Calculated properties

HSE06 with spin-orbit coupling gives Li2AgBi in #216 a HSE06 band gap including spin–orbit coupling of 0.00 eV and a signed inversion gap at the HSE06 level (positive if normal, negative if inverted) of -1.16 eV.